Calculated properties

cubic potassium hexaboride (KB6) (space group Pm-3m, No. 221), (111)-oriented surface / r²SCAN / workfunction: 4.5 eV
orthorhombic yttrium platinum silicide Y3Pt4Si4 (space group Immm, No. 71), (103)-oriented surface / r²SCAN / workfunction: 3.5 eV
hexagonal PtSn, (20-21)-oriented surface / r²SCAN / workfunction: 4.6 eV
monoclinic cobalt distannide (CoSn2) (space group C2/m, No. 12), (110)-oriented surface / r²SCAN / workfunction: 4.3 eV
Ba2Al2I (space group P63/mmc), (0001) surface / r²SCAN / workfunction: 3.4 eV
L12 Fe3Ga (space group Pm-3m), (110) surface / r²SCAN / workfunction: 4.1 eV
hcp scandium, (10-12)-oriented surface / r²SCAN / workfunction: 3.2 eV; vs experiment: Sc (hcp, P63/mmc): work function 3.5 eV
orthorhombic tantalum germanide TaGe (space group Cmcm, No. 63), (111)-oriented surface / r²SCAN / workfunction: 4.4 eV
Hf5Ge3 (space group P63/mcm), (0001) surface / PBEsol / workfunction: 3.6 eV
orthorhombic zirconium indium nitride Zr3InN (space group Cmcm, No. 63), (130)-oriented surface / LDA / workfunction: 4.0 eV
Sc3Ir4Zn (space group P4/mmm), (110) surface / r²SCAN / workfunction: 4.3 eV
hexagonal Er6MnBi2 intermetallic (space group P-62m, No. 189), (10-10)-oriented surface / r²SCAN / workfunction: 3.4 eV